Computed values

[r²SCAN] H₆LiMgNi₂ in P4/mmm: ρ = 3.67 g cm⁻³, decomposition energy ΔEd (compound minus competing phases) = -3 meV/atom, cohesive energy Ec = 2.92 eV atom⁻¹, N(EF) = 0.14 per eV per atom
[r²SCAN+rVV10] tetragonal CsPb2Cl5 in I4/mcm: ρ = 5.08 g cm⁻³, decomposition energy ΔEd (compound minus competing phases) = -20 meV/atom, cohesive energy Ec = 3.40 eV atom⁻¹
[r²SCAN] BF₄Li in P3₁21: ρ = 2.13 g cm⁻³, decomposition energy ΔEd (compound minus competing phases) = 5 meV/atom, cohesive energy Ec = 5.05 eV atom⁻¹; vs expt.: density = 1.967 g/cm³
[r²SCAN] Be₃Ni₆Si₂ in R3̄m: ρ = 6.77 g cm⁻³, decomposition energy ΔEd (compound minus competing phases) = 58 meV/atom, cohesive energy Ec = 4.87 eV atom⁻¹, N(EF) = 0.50 per eV per atom
[r²SCAN] HfI₅Na in P1̄: ρ = 4.75 g cm⁻³, decomposition energy ΔEd (compound minus competing phases) = 8 meV/atom, cohesive energy Ec = 3.13 eV atom⁻¹
[r²SCAN] GdNb5Os4 in P4/m: ρ = 13.43 g cm⁻³, decomposition energy ΔEd (compound minus competing phases) = 86 meV/atom, cohesive energy Ec = 7.07 eV atom⁻¹, N(EF) = 0.38 per eV per atom
[r²SCAN+U] CoLi₂O₄Si in I4̄2m: ρ = 3.39 g cm⁻³, decomposition energy ΔEd (compound minus competing phases) = 22 meV/atom
[r²SCAN+U] F₆K₂Mo in P3̄m1: ρ = 3.53 g cm⁻³, decomposition energy ΔEd (compound minus competing phases) = -33 meV/atom